DFT results

intermetallic Li₄V₂Ga (Pbam)
functional: PBE
a: 9.877 Å
unit-cell parameter b: 10.10 Å
lattice parameter c: 2.577 Å